DFT results

r²SCAN gives the (111) face of CrIr3 (Pm-3m, cubic) (4.4 Å thin film) a D(E) averaged from about 0.2 eV below to about 0.2 eV above E_F of 1.149 states/eV per atom and a highest spin moment of any atom of 3.202 μB.

r2SCAN+rVV10 gives a B substitutional on Si (B_Si) in Si2GeSn (Fmm2, orthorhombic) (1 out of 16) (remark: doubtful) an energy of substitution of 0.8 eV.

HSE gives a neutral Mo vacancy (V_Mo) (site 3 of 4) in Zr4Mo4CN7 (Pm, monoclinic) (supercell of 32 atoms) a D(E) averaged from about 0.4 eV below to about 0.4 eV above E_F of 0.252 states/eV per atom.

GGA-PBEsol predicts that a neutral Ba vacancy in BaMg2MnSe4 (P21/m) (32-atom cell) has a mean outward displacement of first-shell atoms from the defect site of 0.044 Å and a maximum atomic displacement in the host lattice of 0.297 Å.